Computed values

surface reaction SiH₃Cl(ads) → SiH₂Cl(ads) + H(ads) on Co/Si-terminated CoSi(100) initially covered with 8.5 Cl adatoms per nm², simulation cell of 1.17 nm² in the surface plane by rev-vdW-DF2 (remark: not checked against measurements; the surface itself rearranges; an adsorbed state may be short-lived; the layer rearranges into a higher form than its reference, and a lower one may exist) => surface reaction energy ΔE, each adsorbate in its own cell 0.37 eV